Simulation summary

Compound; Space group; Case; Theory; Remark; Activation energy of diffusion at a fixed vacancy concentration [eV]
IrO2 (iridium dioxide); P42/mnm; vacancy-mediated migration of Au, on the Ir sublattice, in a pair with one Ir vacancy; optB86b-vdW on r2SCAN geometries; "the same calculation in r2SCAN missed its lab check; a structure wasn't relaxed in its final electronic state"; 4.16